Formula	Space group	Case	Functional	Remark	Result
surface reaction MoF6(a) → MoF5(a) + F(a) on the Si termination of hexagonal MoSi2(10-11)	-	-	harmonic transition-state theory on optB88-vdW//rev-vdW-DF2	the same calculation in rev-vdW-DF2 missed its lab check on barriers; the surface itself rearranges	log10 of the forward rate constant in s⁻¹ (200 °C) 5.1; log10 of the forward rate constant in s⁻¹ (300 °C) 6.3; log10 of the forward rate constant in s⁻¹ (400 °C) 7.1; log10 of the backward rate constant in s⁻¹ (300 °C, per site at unit coverages) 0.8; log10 of the reaction probability per collision from the gas (300 °C) 0.0
gas-phase reaction CF4 → CF3 + F	-	-	a collision-limit estimate on r2SCAN-D4//PBE0-D3(BJ) with Lindemann falloff	not checked against measurements	log10 of an upper bound on the rate constant in s⁻¹ (300 °C, in 100 Pa of N2) -31.8
pristine amorphous HfO2	-	reaction [C4H9S]* + MoCl5 → Cl* + [C4H9S]MoCl4 at a full inhibitor layer of butanethiol (bound by BuSH → C4H9S* + H*; 0.8 per nm²), 1.19 nm² cell	HSE06-D3(BJ)//r2SCAN+rVV10	not checked against measurements; one patch of a glass that a learned potential made	transition-state energy (relative to the separated reactants) -1.63 eV; activation barrier (from the adsorbed state) 1.31 eV; reaction energy (from the separated reactants to the adsorbed products) -2.27 eV; reaction energy (from the separated reactants to the separated products) -0.76 eV
gaseous WPhF5⁺	-	doublet, rearranged, cation of: pentafluoro(phenyl)tungsten	ωB97X-D3(BJ)	-	zero-point energy 2.821 eV
Zr-Ag-Pb compound Zr5AgPb3	P6_3/mcm	r2SCAN structure	LAK + Boltzmann transport with a constant mean free path	not checked against measurements	transverse orbital magnetoresistance Δρ/ρ (averaged over three axes, with field times mean free path at 100 T nm) 4.5 %; transverse orbital magnetoresistance Δρ/ρ (averaged over three axes, with field times mean free path at 1000 T nm) 88 %; longitudinal orbital magnetoresistance Δρ/ρ (averaged over three axes, with field times mean free path at 100 T nm) 2.4 %; longitudinal orbital magnetoresistance Δρ/ρ (averaged over three axes, with field times mean free path at 1000 T nm) 33 %
solid Ta(iPr-famd)(NMe2)3(N3)	-	molecular crystal, space group P212121, 4 formula units per primitive cell	rev-vdW-DF2	-	mean Ta-N bond length 2.106 Å; shortest intermolecular C-H contact 2.72 Å; shortest intermolecular N-H contact 2.63 Å; shortest intermolecular C-C contact 3.35 Å
B1-phase GaN with Ca occupying 25% and Ta occupying 12.5% of cation sites	-	stress-free, one quasi-random Ga30Ca12Ta6N48 cell	r2SCAN+rVV10	-	effective coordination number of Ga 4.2; mean bond length of Ga 2.029 Å; effective coordination number of Ta 5.1; mean bond length of Ta 2.065 Å; effective coordination number of Ca 5.5; mean bond length of Ca 2.419 Å
dmpd adsorbed on Ru(10-15)	-	dmpd: 2,4-dimethylpentadienyl	rev-vdW-DF2	-	net Bader charge on the adsorbate -0.46 e; work function change on adsorption (one adsorbate per 1.35 nm²) -0.58 eV; highest harmonic wavenumber of the adsorbate 3050 cm-1
gas-phase dissociation AlMe3(NCMe)⁺ → AlMe2(NCMe)⁺ + CH3	-	NCMe: acetonitrile	ωB97M-V//ωB97X-D3(BJ)	not checked against measurements	dissociation energy at 0 K 0.50 eV
gaseous Ge(SiMe3)Cl3	-	name: trichloro(trimethylsilyl)germane	binary-encounter-Bethe (BEB) theory on Hartree-Fock orbitals with an ωB97M-V threshold	not checked against measurements	total electron-impact ionization cross section at 10 eV 0.0163 Å²; total electron-impact ionization cross section at 12 eV 0.353 Å²; total electron-impact ionization cross section at 15 eV 2.42 Å²; total electron-impact ionization cross section at 20 eV 8.02 Å²; total electron-impact ionization cross section at 30 eV 15.9 Å²; total electron-impact ionization cross section at 50 eV 22.2 Å²
dissociation of adsorbed Al(N(CH3)2)2F into adsorbed Al(N(CH3)2)F and N(CH3)2 on Al/Co-terminated CoAl(110)	-	-	rev-vdW-DF2	the barrier may be far too high, as the path may not begin at the reactant's lowest pose	Al-N distance in the transition state (breaking bond) 2.22 Å; magnitude of the transition state's imaginary frequency (rigid slab) 46 cm-1; net Bader charge on the adsorbate in the transition state -0.06 e; zero-point correction to the forward barrier -0.03 eV
clean (001) face of TiSi2 in the C54 structure	-	Ga atom (bonded to 3 C, and to Si and Ti of the surface) of intact adsorbed GaEt3, coverage 0.64 per nm²	RPBE ΔSCF on r2SCAN+rVV10 geometries	its lab check passed, but had no case like this; the thin slab distorts; the surface is metastable, as it has a lower form; its calibration, in a metal, may not carry over; at best metastable, as a reacted form is lower	core-level Ga 2p3/2 binding energy (from the Fermi level, calibrated to one measured line) 1116.10 eV
initially bare RuAl(110), after adsorbing 4.0 Cl per nm²	-	1.00 nm² cell	r2SCAN+rVV10	from a provisional projection; r2SCAN+rVV10's magnetism here may be an artefact	mean Cl-Ru ICOHP (added Cl bonded to 1 Al and 2 Ru) -1.58 eV; mean Cl-Ru bond order ICOBI (added Cl bonded to 1 Al and 2 Ru) 0.25; mean Cl-Al ICOHP (added Cl bonded to 1 Al and 2 Ru) -4.16 eV; mean Cl-Al bond order ICOBI (added Cl bonded to 1 Al and 2 Ru) 0.49
amorphous indium-zinc oxide (1:1 In:Zn)	-	O atom (neighbours Zn at 1.95 Å (which has 5 O), Zn at 1.98 Å (4 O), Zn at 2.07 Å (5 O), In at 2.24 Å (6 O)), defect-free, quenched sample 2, 1 eV broadening, energy scale calibrated to ZnO's measured peak	r2SCAN with a full core hole	not checked against measurements; a learned potential made the glass	peak cross-section of the O K-edge absorption (1st of 2 peaks) 0.98 Mb; peak cross-section of the O K-edge absorption (2nd of 2 peaks) 1.16 Mb
β-trisilicon tetranitride	-	missing nitrogen atom (VN), on the N site with 3 Si neighbours at a mean 1.73 Å, net spin 0 μB at charge +1 and 1 μB at charge 0	HSE06	-	mass-weighted displacement ΔQ between the charge states (+1/0) 2.36 amu^½ Å; largest displacement of an atom between the charge states (+1/0) 0.23 Å
tetragonal P42/nmc ZrO2 co-doped with Ta on 12.5% of cation sites and N on 6.25% of anion sites	-	stress-free, one quasi-random Zr28Ta4O60N4 cell	r2SCAN+rVV10	not checked against measurements	shortest edge of the pseudocubic cell 5.076 Å; middle edge of the pseudocubic cell 5.080 Å; longest edge of the pseudocubic cell 5.239 Å
the gas-phase dissociation SiH2(PMe3) → SiH2 + PMe3	-	-	B2GP-PLYP-D3(BJ)//ωB97X-D3(BJ)	not checked against measurements	bond dissociation energy at 0 K 1.70 eV
TiN(100) (clean surface)	-	reaction Ru(tmm)(CO)3 → Ru(tmm)(CO)2* + CO* (Ru(tmm)(CO)3 = tricarbonyl(trimethylenemethane)ruthenium) at a full inhibitor layer of ethanethiol (bound by EtSH → C2H5S* + ½ H2; 5.0 per nm²), 1.78 nm² cell	r2SCAN+rVV10	not checked against measurements	reaction energy (from the separated reactants to the adsorbed products) 1.02 eV
ZB GaN containing 12.5% zinc and 12.5% titanium (cation basis)	-	stress-free, one quasi-random Ga36Zn6Ti6N48 cell	r2SCAN+rVV10	not checked against measurements	lattice constant a 4.512 Å
YAG (yttrium aluminium garnet)	-	antimony dopant on an yttrium site (SbY)	r2SCAN with HSE06 band edges	a further charge may be stable	highest stable charge 2 e; lowest stable charge 0.00 e
Si0.5Ge0.5(100)-(2×1) slab whose dimer atoms each carry one H	-	C atom (in C2H5; bonded to 2 H and C, and to Si of the surface) of reacted ZnEt2 (split into C2H5Zn (on Ge) and C2H5 (on Si)), coverage 0.82 per nm²	r2SCAN ΔSCF on r2SCAN+rVV10 geometries	its lab check passed, but had no case like this; one random arrangement of the alloy; other products may be lower	core-level C 1s binding energy (from the vacuum level of the adsorbate-free surface, calibrated to one measured line) 289.00 eV
Si substituting for Al at the coincidence interface of RuAl(110) with Si-terminated 3C-SiC(111)	-	substituting on the most open Al site, one solute atom per 1.64 nm², matched at 13:20 surface cells, rotated by 16.1°, SiC strained by 0.8% and -1.3%	r2SCAN	not checked against measurements; an idealized interface, with no sites tried inside the SiC; the host has moments that may be an artifact	segregation energy from a substitutional site in bulk RuAl (negative if bound) 0.34 eV
Y-Zn compound Y3Zn11	Immm	r2SCAN structure, axes a < b < c	r2SCAN + SOC	-	ballistic conductance per area (across the (111) plane) 0.538 ×10¹⁵ S/m²
hydrogenated amorphous silicon nitride (SiN:H) with 20% H (modelled as Si44N62H26)	-	reaction Si-H + HF → Si-F + H2 of one molecule with one Si-H bond, lowest found in a search over such bonds	r2SCAN on r2SCAN+rVV10 geometries	barely checked against measurements; the glass is a bond-switching model; probably about 0.2 eV too low, to judge by coupled cluster on molecules	transition-state energy (relative to the free gas and the empty glass) 0.57 eV